crystal, symmetry, case, functional, remark, result
CsCl-type cesium iodide, -, "V_Cs migration, singly negative", r2SCAN, not checked against measurements, E_mig for a single NN jump of 4.62 Å 0.40 eV
hexagonal lanthana, -, "Au interstitial migration, singly positive", r2SCAN, this method missed its lab check, Em in the (0 0 1) plane 0.48 eV
zinc-blende gallium arsenide, F-43m, "Ti interstitial migration, doubly positive, unpaired electrons: 2", HSE06, -, three-dimensional migration energy 1.40 eV
3C-silicon carbide, -, "Pd interstitial migration, net charge 0", RPA+ on r2SCAN's orbitals, this method missed its lab check, three-dimensional diffusion barrier 1.96 eV